Calculated properties

We ran r2SCAN+D3(BJ) on monoclinic F (C2/m) (4.5 GPa) (remark: doubtful) and found that its largest F–ligand distance in the first coordination shell is 1.397 angstrom and its change in cell volume is -22.22 %.
We ran HSE06 on orthorhombic Ca₂PF (Pmmn) ((001) biaxial strain, ε = +2%) and found that its largest F–ligand distance in the first coordination shell is 2.469 angstrom and its lattice strain perpendicular to the (001) planes is -1.643 %.
We ran HSE06+D3 on CClF3 (Cmc21) (at 6 GPa) and found that its largest F–ligand distance in the first coordination shell is 1.331 angstrom and its change in cell volume is -26.88 %.
When orthorhombic K₂MgH₃F (Immm) (1.5 GPa) is calculated with r²SCAN, the largest F–ligand distance in the first coordination shell is 2.009 angstrom and the change in cell volume is -4.615 %.
When orthorhombic BrF₅ (Cmc2₁) (4.5 GPa) is calculated with r2SCAN+D3(BJ), the largest F–ligand distance in the first coordination shell is 1.839 angstrom and the change in cell volume is -16.00 %.
We ran r²SCAN on orthorhombic CsBrF₂ (Pnnm) ((010) biaxial strain, ε = +1%) and found that its largest F–ligand distance in the first coordination shell is 1.974 angstrom and its lattice strain perpendicular to the (010) planes is -0.801 %.
We ran r2SCAN+D3(BJ) on monoclinic YLu₂F₃Br₆ (C2/m) (under uniaxial strain of -0.5% in the [001] direction) and found that its largest F–ligand distance in the first coordination shell is 2.154 angstrom and its mean transverse normal strain is 0.197 %.
We ran r2SCAN+D3(BJ) on orthorhombic gold fluoride (AuF₂) (Cmce) (under uniaxial strain of -2% in the [001] direction) and found that its largest F–ligand distance in the first coordination shell is 2.088 angstrom and its mean transverse normal strain is 0.796 %.
When Rb2VCl3F (Immm) (+2.4% uniaxial strain along [001]) is calculated with HSE06 (remark: not the ground state), the largest F–ligand distance in the first coordination shell is 2.107 angstrom and the mean transverse normal strain is -0.243 %.